First-principles data

| Crystal | Space group | Case | Functional | Remark | Result | experiment |
|---|---|---|---|---|---|---|
| monoclinic K5AuBr4 | C2/m, #12 | - | DFT (r2SCAN) | - | static dielectric constant 5 | - |
| hexagonal La2Pd2GeAs | P-6m2, #187 | - | DFT (r2SCAN) | - | density of states within about 0.2 eV of the Fermi level 0.522 states/eV per atom; Drude plasma energy (mean over directions) 3.057 eV; Drude plasma energy (in the basal plane) 3.657 eV; Drude plasma energy (along c) 1.131 eV; resistivity times mean free path, ρλ (mean over directions) 23.80 10⁻¹⁶ Ω m²; resistivity times mean free path, ρλ (in the basal plane) 18.79 10⁻¹⁶ Ω m² | - |
| tetragonal Ba2SrZn | P4mm, #99 | - | DFT (r2SCAN) | - | formation energy -0.1 eV/atom | - |
| chalcopyrite copper indium diselenide | I-42d, #122 | - | SG4 | - | formation energy -0.4 eV/atom | formation enthalpy -200 kJ/mol |
| ZrNb3C4 | Cmmm | - | hybrid DFT (HSE06) | - | density of states within about 0.2 eV of the Fermi level 0.282 states/eV per atom | - |
| Ca4N2HCl | R-3m | - | r²SCAN+D3(BJ)-ATM | - | volume 17 Å³/atom | - |
| monoclinic Na2MgZrS4 | P2/m, #10 | - | MS0 | - | volume 20 Å³/atom | - |
| tetragonal cadmium cyanamide | I-42d, #122 | biaxially strained by +1.5% in the (100) plane | DFT (r2SCAN) | - | energy relative to the unstrained cell 1.364 meV/atom; mean in-plane stress, positive in tension 0.905 GPa | - |
| cubic Cs2RbAsF6 | Fm-3m, #225 | - | DFT (PBEsol) | - | lowest optical phonon at the zone centre (negative if imaginary) -55.11 cm⁻¹; mean electronic relative permittivity 2.511; long-wavelength refractive index (mean over directions) 1.585; birefringence (extraordinary less ordinary index) 0.000 | - |
| monoclinic Ga3BNAs3 | Cm, #8 | - | MACE-MPA-0 (machine-learned potential) | - | lowest optical phonon at the zone centre (negative if imaginary) 54.08 cm⁻¹ | - |
| hexagonal lithium niobite | P63/mmc, #194 | biaxially strained by -1% in the (10-10) plane | hybrid DFT (HSE06) | without LO-TO splitting | highest zone-center phonon frequency 743 cm-1 | - |
| VNb | Imma | - | r²SCAN+D3(BJ) | - | density of states within about 0.4 eV of the Fermi level 1.518 states/eV per atom | - |